| formula | case | theory | remark | result |
|---|---|---|---|---|
| InGaZnO4 in a low-density amorphous state at 4.75 g/cm³ | Zn atom (neighbours O at 1.85, 1.86 and 2.00 Å; nearest metal Ga at 3.13 Å; 4.3 Å from the defect) at interstitial H (charge 0; as H on metal; nearest metals In at 1.8 Å, Ga at 3.0 Å, Ga at 3.6 Å, Zn at 3.6 Å and Zn at 4.3 Å) | r²SCAN | a learned potential made the glass; the structure isn't a minimum in HSE06; this form is never the stable one in HSE06 | s contribution to the local spin moment in the PAW sphere -0.003 electrons; α minus β p-electron population in the atom's PAW sphere 0.003 electrons; d-orbital spin population in the atom's PAW sphere 0.018 electrons |
| baddeleyite-type HfO2 | mercury replacing hafnium (Hg_Hf), net spin 0 μB at charge +2 and 1 μB at charge +1 | HSE | such values missed their lab check | Franck–Condon relaxation energy in charge state +2 after a vertical transition from charge state +1 1.05 eV; mean number of phonons emitted (Huang–Rhys factor) on relaxing in charge state +2 from the charge +1 geometry 34; effective phonon energy at charge +2, +2/+1 configuration coordinate 25 meV; Franck–Condon relaxation energy in charge state +1 after a vertical transition from charge state +2 1.21 eV; mean number of phonons emitted (Huang–Rhys factor) on relaxing in charge state +1 from the charge +2 geometry 42; effective phonon energy at charge +1, +2/+1 configuration coordinate 24 meV |
| SiH3SiHSiH3 on Si-terminated tetragonal MoSi2(112) | - | RPBE//rev-vdW-DF2 | the same calculation in rev-vdW-DF2 missed its lab check | formation energy relative to SiH4(g) and H2(g) -0.27 eV |
| reaction 53/16 Mo3Si(s) + SiH3N(CH3)2(g) → 19/16 Mo5Si3(s) + 1/4 Si3N4(s) + 2 Mo2C(s) + 9/2 H2(g) | - | r2SCAN+rVV10//rev-vdW-DF2 | not checked against measurements | electronic energy of reaction -1.33 eV; Gibbs free energy of reaction at 200 °C and 1 bar partial pressure of each gas -3.76 eV; Gibbs free energy of reaction at 300 °C and 1 bar partial pressure of each gas -4.12 eV; Gibbs free energy of reaction at 400 °C and 1 bar partial pressure of each gas -4.48 eV |